DFT results

## CrNiF₆ (R3̄, rhombohedral), O_F defect, substitution level 1/24
r2SCAN+rVV10 results
substitution energy: 1.87 eV

## La₂Sn₂O₇ pyrochlore, Sc_Sn defect, substitution level 1/8
SevenNet-l3i5 (machine-learned potential) results
substitution energy: -3.30 eV

## Pt3TeSe5, Bi substituting for Te in a sheet, 1 in 4
DFT (r2SCAN) results
substitution energy: 1.06 eV

## Ta3Nb5P8 (Amm2), Ti substituting for Nb (site 3 of 4), 1 in 10
hybrid DFT (HSE06) results
remark: doubtful: it includes the strain energy of another functional's geometry
substitution energy: -0.10 eV

## Y3Zn9Al2 (C2/m), Cd substituting for Al, 1 in 4
PET-OMAD-S (machine-learned potential) results
substitution energy: 0.31 eV

## beta-InSe (P6₃/mmc, hexagonal), Te_Se defect, substitution level 1/16
rVV10 results
substitution energy: 0.47 eV

## ZrCoNiSn (F4̄3m, cubic), Ir_Co defect, substitution level 1/8
SevenNet-l3i5 (machine-learned potential) results
substitution energy: -0.19 eV

## Nb₄W₂Mo₃ (P3̄m1, trigonal), Zr_Nb defect (14-fold site), substitution level 1/16
PET-OMat-S (machine-learned potential) results
substitution energy: 0.41 eV

## Fe₄CoPtNi₂ (Pmm2, orthorhombic), Cr_Fe defect (next to 4 Co, 4 Fe, 2 Ni and 2 Pt), substitution level 1/16
DFT (r2SCAN) results
remark: doubtful: the cells may differ in a second way, such as a distortion that only some of them made, so their differences needn't come from the stated change
substitution energy: 0.33 eV

## Ba2CuGa7 (Cmm2), Cd substituting for Ga (site 2 of 5), 1 in 21
DFT (PBEsol) results
substitution energy: 0.45 eV

## ordered TiVGe₀.₅Si₀.₅ (P4mm, tetragonal), Ta_V defect, substitution level 1/8
DFT (LDA) results
remark: doubtful: it includes the strain energy of another functional's geometry
substitution energy: 0.47 eV

## Y8Ge5S (I-4), Sb substituting for Ge (site 2 of 2), 1 in 10
DFT (r2SCAN) results
substitution energy: -0.25 eV

## bridgmanite (MgSiO₃), Se_O defect (4-fold site), substitution level 1/24
DFT (LDA) results
remark: doubtful: it includes the strain energy of another functional's geometry
substitution energy: 8.98 eV

## SrCa3Mg (Pm-3m), Li substituting for Mg, 1 in 6
hybrid DFT (HSE06) results
substitution energy: 0.25 eV

## ordered PbS₀.₆₂₅Se₀.₃₇₅ (Pm, monoclinic), As_S defect (site 2 of 5), substitution level 1/10
DFT (PBEsol) results
remark: doubtful
substitution energy: 1.58 eV

## ordered GaTe₀.₂₅Se₀.₅S₀.₂₅ (P3m1, trigonal), As_S defect, substitution level 1/4
rev-vdW-DF2 results
remark: doubtful
substitution energy: 1.32 eV

## SiO₂ (P6₃22, hexagonal), Zn_Si defect, substitution level 1/12
DFT (r2SCAN) results
substitution energy: 9.72 eV

## Pd₃Bi₂MnO₈ (P1̄, triclinic), Cd_Bi defect, substitution level 1/4
r2SCAN+rVV10 results
remark: doubtful: it includes the strain energy of another functional's geometry
substitution energy: 0.16 eV

## Ba₄SrInAl₅ (P6̄m2, hexagonal), La_Ba defect (14-fold site), substitution level 1/12
PET-OMAD-S (machine-learned potential) results
substitution energy: -0.44 eV

## Cr3Ge (Pm-3n), Sb substituting for Ge, 1 in 8
hybrid DFT (HSE06) results
substitution energy: 1.47 eV

## YPd₆Cu₆ (C2/m, monoclinic), Au_Pd defect (site 3 of 3), substitution level 1/12
GAM results
remark: doubtful: it includes the strain energy of another functional's geometry
substitution energy: 0.21 eV

## SrPb3S4 (Cmmm), Sb substituting for S (next to 5 Pb and 1 Sr), 1 in 16
r2SCAN+rVV10 results
substitution energy: 2.79 eV

## Ca2VO3 (Immm), Cl substituting for O (site 1 of 2), 1 in 24
DFT (PBEsol) results
substitution energy: 4.62 eV

## Na2AgTlF6 (R3), Pb substituting for Tl, 1 in 4
mBEEF results
remark: doubtful: it includes the strain energy of another functional's geometry
substitution energy: -0.74 eV